{"compound": "HfO2", "space_group": "Pca21", "system": "La on Hf's site next to Y on Hf's site, charge -1, spin 1/2, about C1 symmetry, nucleus: O with 1 Hf at 2.06 Å, 1 O at 2.12 Å, 1 Y at 2.23 Å and 1 La at 2.29 Å, with the most spin", "method": "r2SCAN on HSE06 geometries", "remark": "this charge is never the stable one; the electron may be partly the host's own", "¹⁷O quadrupolar coupling constant CQ [MHz]": -8.60, "net unpaired spin inside the atomic Voronoi polyhedron [electrons]": 0.514}
{"compound": "monoclinic zirconium(IV) oxide", "system": "complex of a nitrogen-for-oxygen substitution and a niobium-for-zirconium substitution, charge +1, spin 1/2, on the O site with 3 Zr at a mean 2.09 Å, about C1 symmetry, nucleus: O with 1 Nb at 1.91 Å and 2 Zr at 2.18 to 2.26 Å, 2.66 Å from the atom with the most spin", "method": "PBEsol on HSE06 geometries", "remark": "this charge is never the stable one; the sign means little, as η is near 1", "¹⁷O quadrupolar coupling constant CQ [MHz]": -1.37}
{"compound": "HfSiO4 (hafnium(IV) silicate)", "space_group": "#141", "system": "complex of an aluminum-for-silicon substitution and a titanium-for-hafnium substitution, charge 0, spin 1/2, about Cs symmetry, nucleus: O with 1 Si at 1.63 Å and 2 Hf at 2.11 to 2.29 Å, 2.85 Å from the atom with the most spin, mean of 2 alike", "method": "DD-PBE0 on HSE06 geometries", "remark": "the sign means little, as η is near 1", "¹⁷O quadrupolar coupling constant CQ [MHz]": 2.92}
{"compound": "beta-gallium sesquioxide", "space_group": "#12", "system": "complex of an iron-for-gallium substitution and a hafnium-for-gallium substitution, charge +1, spin 5/2, on the Ga site with 6 O at a mean 2.00 Å and the Ga site with 6 O at a mean 2.00 Å, about C1 symmetry, nucleus: O with 2 Ga at 1.84 Å and 1 Fe at 1.96 Å, 1.96 Å from the atom with the most spin", "method": "r2SCAN on HSE06 geometries", "¹⁷O quadrupolar coupling constant CQ [MHz]": 5.68, "net unpaired spin inside the atomic Voronoi polyhedron [electrons]": 0.130}